Calculated properties

Task: estimate the ωB97M-V//r2SCAN+rVV10 result for an inhibitor layer of trimethoxy(propyl)silane (bound by Si(nPr)(OMe)3 + H* → SiC5H13O2* + CH4O) on methylated a-SiO2 (SiOCH model) with 2.8 Si-CH3 and 1.4 OH per nm² (lateral cell area: 1.45 nm²) (remark: r2SCAN+rVV10 missed its lab check on layers' densities and losses; another form might fill its gaps; one patch of a glass that a learned potential made; the slab may have a lower form; this layer may not form).
Answer: coverage-dependent reaction energy per added molecule (0 to 0.7 molecules per nm²) -0.81 eV and coverage-dependent reaction energy per added molecule (0.7 to 1.4 molecules per nm²) 0.43 eV

Q: What does rev-vdW-DF2//r2SCAN+rVV10 give for an inhibitor layer of 1,2-ethanedithiol (bound by ethanedithiol → C2H5S2* + ½ H2) on pristine Cu(111) (lateral cell area: 1.48 nm²) (remark: r2SCAN+rVV10 missed its lab check on layers' densities and losses)?
A: The coverage-dependent reaction energy per added molecule (0 to 0.7 molecules per nm²) is -1.48 eV, the coverage-dependent reaction energy per added molecule (0.7 to 1.3 molecules per nm²) is -1.45 eV, the coverage-dependent reaction energy per added molecule (1.3 to 2 molecules per nm²) is -1.44 eV, the coverage-dependent reaction energy per added molecule (2 to 2.7 molecules per nm²) is -1.42 eV, the coverage-dependent reaction energy per added molecule (2.7 to 3.4 molecules per nm²) is -1.32 eV and the coverage-dependent reaction energy per added molecule (3.4 to 4 molecules per nm²) is -0.99 eV.

Task: estimate the r2SCAN+rVV10 result for an inhibitor layer of benzoic acid (bound by PhCOOH + OH* → C7H5O2* + H2O) on non-crystalline Al2O3 with 7.2 surface OH groups per square nanometer (lateral cell area: 1.11 nm²) (remark: this method missed its lab check on layers' densities and losses; one patch of a glass that a learned potential made; the slab has a lower form).
Answer: coverage-dependent reaction energy per added molecule (0 to 0.9 molecules per nm²) -0.88 eV, coverage-dependent reaction energy per added molecule (0.9 to 1.8 molecules per nm²) -0.97 eV, coverage-dependent reaction energy per added molecule (1.8 to 2.7 molecules per nm²) -0.50 eV, coverage-dependent reaction energy per added molecule (2.7 to 3.6 molecules per nm²) -0.38 eV, coverage-dependent reaction energy per added molecule (3.6 to 4.5 molecules per nm²) -0.68 eV and coverage-dependent reaction energy per added molecule (4.5 to 5.4 molecules per nm²) 1.05 eV

Q: What does HSE06-D3(BJ)//r2SCAN+rVV10 give for an inhibitor layer of 1,2,4-triazole (bound by triazole + OH* → C2H2N3* + H2O) on non-crystalline HfO2 with 6.7 surface OH groups per square nanometer (lateral cell area: 1.19 nm²) (remark: r2SCAN+rVV10 missed its lab check on layers' densities and losses; one patch of a glass that a learned potential made)?
A: The coverage-dependent reaction energy per added molecule (0 to 0.8 molecules per nm²) is -0.56 eV, the coverage-dependent reaction energy per added molecule (0.8 to 1.7 molecules per nm²) is -0.65 eV, the coverage-dependent reaction energy per added molecule (1.7 to 2.5 molecules per nm²) is -0.20 eV, the coverage-dependent reaction energy per added molecule (2.5 to 3.3 molecules per nm²) is -0.51 eV, the coverage-dependent reaction energy per added molecule (3.3 to 4.2 molecules per nm²) is -0.19 eV and the coverage-dependent reaction energy per added molecule (4.2 to 5 molecules per nm²) is 0.74 eV.